Calculated properties

HSE predicts that ordered GeSe₀.₂₅Te₀.₇₅ [Cmmm] has a calculated minimum direct energy gap of 0.238 eV.

r²SCAN gives ordered Mg₀.₅Zn₀.₅O [P3m1] an E_f of -2.30 eV atom⁻¹.

SevenNet-l3i5 (machine-learned potential) predicts that Mn₂Sb₂Sr [P3̄m1] (under biaxial strain of -1% in the (0001) plane) (remark: not the ground state) has a lowest Γ-point phonon frequency excluding acoustic modes (imaginary reported as negative) of 52.57 cm^-1.

HSE predicts that VW [P21/m] has a calculated Eg of 0.00 eV.

HSE predicts that ordered Sn₀.₂₅Si₀.₂₅Ge₀.₅ [P3m1] (pressurized to 1.5 GPa) has a calculated Eg of 0.00 eV.

PET-MAD-S 1.6 (machine-learned potential) gives ordered Ge₀.₇Si₀.₃ [Imm2] a lowest Γ-point phonon frequency excluding acoustic modes (imaginary reported as negative) of 64.45 cm^-1.

TPSS predicts that HfMgZn₂ [Fm3̄m] has an electronic density of states near the Fermi level (within about 0.2 eV) of 0.286 states/eV per atom and a Fermi-surface average of vF of 5.927 10⁵ m/s.

HSE gives FeCu3 [P4/mmm] a mean atomic volume of 12.6 Å^3/atom.